Computed values

AgInAu2Sn (P3m1), (10-10) in-plane biaxial strain of -1.2%
functional: GGA-PBE
theoretical band gap: 0.00 eV

ordered BaHf0.5Zr0.5O3 (P4/mmm)
functional: LAK
theoretical band gap: 3.92 eV

ordered Mg0.125Zn0.875O (Pm), uniaxial [010] strain of -0.8%
functional: GGA-PBE
theoretical band gap: 0.97 eV

HgZn2SeTe2 (P3m1), (10-10) in-plane biaxial strain of +3%
functional: r²SCAN
theoretical band gap: 0.24 eV

Fe2CoCu (P2/m), +3.6% biaxial (001) strain at constant perpendicular cell length
functional: GGA-PBEsol
theoretical band gap: 0.00 eV

Bi4S3Te3, sheet, +0.8% biaxial strain in its plane
functional: PBE+D3(BJ)
theoretical band gap: 0.46 eV

rock-salt strontium oxide
functional: PBE0@PBE
theoretical band gap: 5.76 eV
experiment: band gap 5.7 eV

In2AlP2Sb (P3m1)
functional: LAK
theoretical band gap: 0.34 eV

tungsten disulfide (WS2) (P6_3/mmc), fixed WSe2 cell
functional: HSE
theoretical band gap: 1.13 eV
experiment: unstrained WS2 (P63/mmc): band gap 1.35 eV (indirect, bulk)

γ-copper(I) iodide (F-43m)
functional: HSE
theoretical band gap: 2.66 eV
experiment: band gap 2.95 eV (sphalerite, 298 K, direct)

SnSiS4 (I-4), on the lattice of SnGeS4
functional: PBE0@PBE
theoretical band gap: 3.97 eV

ordered Zr0.25Ti0.75O2 (Cmmm), strained +1.5% in shear between [100] and [010]
functional: PBE0
theoretical band gap: 4.31 eV

ordered CoGe0.4Si0.6 (P4/mmm)
functional: PW91
theoretical band gap: 0.00 eV

wurtzite cadmium oxide
functional: HSE
theoretical band gap: 1.12 eV
experiment: CdO (Fm-3m): optical gap 2.5 eV

B2PN, atomically thin sheet, biaxial in-plane strain ε = -3%
functional: AM05
theoretical band gap: 1.40 eV

CoFe (Amm2), (100) in-plane biaxial strain of -2.4%
functional: GGA-PBEsol
theoretical band gap: 0.00 eV
experiment: unstrained CoFe (phase not stated): band gap 0 eV (metallic, no gap)